Simulation summary

* (0001) surface of β-Si3N4 terminated by NH2 (6.0 nm⁻²) and NH (6.0 nm⁻²), etch step (*N)2(*NH)Si(OCH3) + HCl(g) → (*N)2(*NH)SiCl + CH3OH(g) (HCl replacing OCH3), 1.50 nm² cell: transition-state theory on r2SCAN+rVV10 (remark: this method missed its lab check on barriers; a higher saddle may lie on the way; a proton is already shared or passed in the adsorbed state; the saddle may be that of another motion) log10 of the rate constant in s⁻¹ for reaction from the adsorbed state at 25 °C -25.8, log10 of the rate constant in s⁻¹ for reaction from the adsorbed state at 250 °C -8.9, log10 of the rate constant in s⁻¹ for reaction from the adsorbed state at 600 °C 0.2
* (101)-oriented alpha-cristobalite SiO2 with a silanol number of 4.9 OH/nm2 (all single silanols), reaction O-H* + SiCl4 + NH3 → O-SiCl3* + NH3·HCl (first ligand exchange), 1.63 nm² cell: transition-state theory on HSE06-D3(BJ)//r2SCAN+rVV10 with a CCSD(T) cluster correction (remark: r2SCAN+rVV10 missed its lab check on barriers) log10 of the rate constant (s⁻¹) for reaction from the adsorbed state at 100 °C 5.6, log10 of the rate constant (s⁻¹) for reaction from the adsorbed state at 200 °C 6.7, log10 of the rate constant (s⁻¹) for reaction from the adsorbed state at 300 °C 7.4, log10 of the rate constant (s⁻¹) for reaction from the adsorbed state at 400 °C 8.0
* H-terminated Ge(110) (one H per surface Ge atom), etch step (*Ge)(*GeH)Ge(OH)2 + H2O(g) + NH3(g) → (*Ge)Ge(OH)3 + *GeH2 + NH3(g) (H2O breaking the Ge-Ge chain bond, with NH3 as the proton's relay; once the site has reacted with 1 H2O), 1.36 nm² cell: transition-state theory on r2SCAN+rVV10 (remark: this method missed its lab check on barriers) log10 of the rate constant in s⁻¹ for reaction from the adsorbed state at 25 °C -13.3, log10 of the rate constant in s⁻¹ for reaction from the adsorbed state at 250 °C -2.4, log10 of the rate constant in s⁻¹ for reaction from the adsorbed state at 600 °C 3.4
* Si(100)-(2×1) with a monolayer of hydrogen (one H on every dimerized Si), reaction Si-H* + PO(OMe)3 → Si-PO(OMe)2* + MeOH (ligand exchange on a hydrogen-ended surface), 1.18 nm² cell: transition-state theory on HSE06-D3(BJ)//r2SCAN+rVV10 (remark: not checked against measurements) log10 of the rate constant (s⁻¹) for reaction from the adsorbed state at 100 °C -24.7, log10 of the rate constant (s⁻¹) for reaction from the adsorbed state at 200 °C -16.8, log10 of the rate constant (s⁻¹) for reaction from the adsorbed state at 300 °C -11.7, log10 of the rate constant (s⁻¹) for reaction from the adsorbed state at 400 °C -8.0